| Crystal | Space group | Case | Method | Remark | Quadrupole coupling eQVzz/h of ⁶⁹Ga [MHz] | Net spin on the atom (in its Voronoi cell) [electrons] |
|---|---|---|---|---|---|---|
| β-Ga₂O₃ | - | defect pair of oxygen-site nitrogen and oxygen-site nitrogen, charge +1, spin 1/2, on the O site with 3 Ga at a mean 1.87 Å and the O site with 3 Ga at a mean 1.87 Å, about C2h symmetry, nucleus: Ga with 3 O at 1.82 to 1.87 Å and 1 N at 1.97 Å, 1.97 Å from the atom with the most spin, mean of 4 alike | PBEsol on HSE06 geometries | this charge is never the stable one | 25.0 | 0.011 |
| wurtzite GaN | P6₃mc, #186 | defect pair of gallium-site iron and a vacant gallium site, charge -3, spin 5/2, about C1 symmetry, nucleus: Ga with 4 N at 1.92 to 1.96 Å, 3.2 Å from the atom with the most spin, the lower in isotropic coupling's size of 2 such | r²SCAN on HSE06 geometries | - | -8.00 | 0.010 |
| alpha-quartz SiO2 | P3221 | Ga on Si's site next to interstitial H, charge +1, spin 1/2, about C1 symmetry, nucleus: Ga with 4 O at 1.74 to 1.92 Å, part of the defect, 1.91 Å from the atom with the most spin | PBEsol on HSE06 geometries | HSE06, which gave the structure, may spread the hole too far | -48.0 | -0.004 |
| InGaZnO4 | P2/m | F on O's site next to N on O's site, Ga and Zn ordered in rows, charge +1, spin 1/2, on the O site with 2 Ga and 2 Zn at a mean 2.03 Å and the O site with 3 In and 1 Zn at a mean 2.12 Å, about Cs symmetry, nucleus: Ga with 4 O at 1.87 to 2.21 Å and 1 N at 1.92 Å, 1.92 Å from the atom with the most spin, mean of 2 alike | r²SCAN on HSE06 geometries | - | 21.6 | -0.009 |